crystal, space group, system, method, remark, result, experiment
rubidium bromide, "R3m, no. 160", -, HSE06, -, shear modulus (VRH average) 6.09 GPa; aggregate Young's modulus Y (VRH) 15.69 GPa; C11 18.48 GPa; C12 8.69 GPa; C13 8.08 GPa; C33 25.35 GPa, "RbBr (NaCl structure, Fm-3m): Young's modulus 16.71 GPa (polycrystal, 298 K, Voigt-Reuss-Hill average of single-crystal constants, from single-crystal elastic constants); RbBr (rock salt, Fm-3m): shear modulus 6.46 GPa (single crystal, 300 K, Hill average of measured single-crystal constants, ultrasonic pulse)"
Cr6RuPd, Pm-3, -, PBEsol, -, formation energy from the elements 0.14 eV atom⁻¹, -
Rb2MgCl2Br2, I4/mmm, "(001) surface, 8.4 Å film", SCAN, -, electron affinity χ 1.10 eV, -
Ta3B2, -, "(101) film, about 9 Å thick, with Hf for the outermost Ta", r2SCAN, -, density of states within about 0.2 eV of the Fermi energy 0.462 states/eV per atom, -
LiCo6Ge6 (lithium cobalt germanide), "P-31m, no. 162", "antimony at the germanium position (site 3 of 3), 1/18 substitution", HSE03, -, density of states within about 0.4 eV of the Fermi energy 0.245 states/eV per atom, -
C40 chromium disilicide, "P6_222, no. 180", "(0001) face, t_film = 12.6 Å", r2SCAN, -, average distance from each atom to its closest neighbor 2.404 angstrom; z_max − z_min of the slab's atomic positions 10.61 angstrom; shortest nearest-neighbor distance 2.333 angstrom, -
CaZnHf2N4 (calcium zinc hafnium nitride), "Cmcm, no. 63", "lithium at the zinc position, 1/4 substitution", PET-OMAD-S+D3(BJ) (machine-learned potential), -, substitution energy E_sub -0.83 eV, -
Sr2ScSbO6, P21/c, "(010) surface, 5.7 Å film", r2SCAN, -, surface energy γ 1.35 J/m^2, -
CeNi2Si2 (cerium nickel silicide), "I4/mmm, no. 139", "(100) face, t_film = 8.0 Å", r2SCAN, -, computed energy band gap 0.00 eV, "bulk CeNi2Si2 (I4/mmm): band gap 0 eV (a metal, no gap)"
ZrSeTe, "Cm, no. 8", "antimony at the tellurium position (site 1 of 4), 1/12 substitution", r2SCAN+D3(BJ)-ATM, -, substitution energy E_sub 1.66 eV, -
Sr2Pd4Zn5 intermetallic, "Fmmm, no. 69", "indium at the zinc position (site 3 of 3), 1/15 substitution", HSE06, -, density of states within about 0.4 eV of the Fermi energy 0.315 states/eV per atom, -
Pd2AuCu2 intermetallic, "C2/m, no. 12", "(001) face, t_film = 4.3 Å", WC, -, work function 4.68 eV, -
AlZn2NO2, "Cmc2_1, no. 36", "lead at the aluminum position, 1/6 substitution", r2SCAN+rVV10, doubtful: it includes the strain energy of another functional's geometry, substitution energy E_sub 6.58 eV, -
La2Sn5, P2/m, "Ba substituting for La (12-fold site), 1 in 8", vdW-DF2, doubtful: it includes the strain energy of another functional's geometry, substitution energy E_sub 0.58 eV, -
Sr3AuIn3Ge2 (strontium gold indium germanide), "P-62m, no. 189", -, PBEsol, -, volume 25.3 Å³/atom, -
Ta3Ti3C4Si2, "P-3m1, no. 164", "neutral titanium-on-tantalum antisite defect (3-fold site), 48-atom supercell, referenced to the pure elements", r2SCAN+rVV10, doubtful: it includes the strain energy of another functional's geometry, formation energy E_f -0.77 eV, -
zinc-blende InAs, F-43m, "Nb substituting for In, 6.25% Nb", r2SCAN, -, lattice parameter a 6.102 angstrom; ⟨d⟩ from the doped site to its 4 NNs 2.565 angstrom; relative change in mean atomic volume -0.302 %, -
NbYAsO, "P4/nmm, no. 129", "neutral niobium monovacancy, 32-atom supercell, referenced to the pure elements", PBEsol, doubtful, formation energy E_f 1.65 eV, -
CsNaPtAs2 (cesium sodium platinum arsenide), "Cmcm, no. 63", -, PBEsol, -, compression modulus 26 GPa, -
Ag5Cu4 intermetallic, "P-3m1, no. 164", "(10-10) face, t_film = 9.6 Å", SevenNet-0 (machine-learned potential), -, surface energy γ 0.83 J/m^2, -
IrAgCu6 intermetallic, "P4/mmm, no. 123", -, PBEsol, -, density of states within about 0.4 eV of the Fermi energy 0.624 states/eV per atom, -
SrPd6In6, C2/m, -, r2SCAN, -, density of states within about 0.4 eV of the Fermi energy 0.466 states/eV per atom, -
Ba3Mg4La intermetallic, "P4/mmm, no. 123", "(110) face, t_film = 5.9 Å", HSEsol, -, work function 2.68 eV, -
Sr2SeBr2, "R-3m, no. 166", -, HLE17, -, directional harmonic mean hole mass ⟨1/m_h*⟩⁻¹ 1.343 mₑ, -